First-principles data

hexagonal Y2O (P6_3mc) by optB86b-vdW -> computed energy gap 0.00 eV